{"compound": "MgZnO2", "space_group": "Cm", "system": "+3% uniaxial strain along [001]", "method": "PW91", "harmonic mean of the directional hole effective masses [m₀]": 0.860}
{"compound": "mercury telluride", "space_group": "No. 119", "expt.": "HgTe (phase not stated): band gap 0.0 eV (zero-gap material)", "method": "DFT (LDA)", "computed band gap Eg [eV]": 0.00}
{"compound": "CoNi2Fe", "space_group": "No. 119", "method": "PET-OMat-S (machine-learned potential)", "bulk modulus K [GPa]": 179}
{"compound": "WRuIrCo", "space_group": "No. 47", "system": "-0.75% uniaxial strain along [100]", "method": "MACE-MPA-0 (machine-learned potential)", "total energy per atom referenced to zero strain [meV/atom]": 0.691, "axial stress under uniaxial loading (tensile positive) [GPa]": -2.160}
{"compound": "NbZrS2Te2", "system": "2D slab, -2.4% biaxial strain in its plane", "method": "DFT (LDA)", "computed band gap Eg [eV]": 0.00}
{"compound": "BaSrTa2O6", "space_group": "No. 123", "method": "DFT-PBEsol", "lowest optical phonon frequency at Γ (imaginary shown as negative) [cm^-1]": 74.62}
{"compound": "Mg2Cd2SeTe3", "space_group": "No. 47", "method": "PET-OMat-S (machine-learned potential)", "remark": "without LO-TO splitting", "highest Γ-point phonon frequency [cm^-1]": 202}
{"compound": "AlInN2", "space_group": "P2/m", "system": "P2/m order with 67% unlike pairs", "method": "PBEsol+D3", "remark": "doubtful: it includes the strain energy of another functional's geometry", "enthalpy of formation [eV per atom]": -0.58}
{"compound": "calcium selenate", "space_group": "No. 180", "method": "PW91", "harmonic mean of the directional hole effective masses [m₀]": 3.572}
{"compound": "TiPd2Zn", "space_group": "No. 123", "system": "+3% biaxial strain in the (001) plane", "method": "DFT-PBEsol", "lattice strain perpendicular to the (001) planes [%]": -2.224}
{"compound": "ordered GaP0.5As0.5", "space_group": "No. 156", "method": "GFN1-xTB (tight binding)", "lowest optical phonon frequency at Γ (imaginary shown as negative) [cm^-1]": 45.10}
{"compound": "TiZrCrN3", "space_group": "No. 107", "method": "SevenNet-0 (machine-learned potential)", "lowest optical phonon frequency at Γ (imaginary shown as negative) [cm^-1]": 112.9}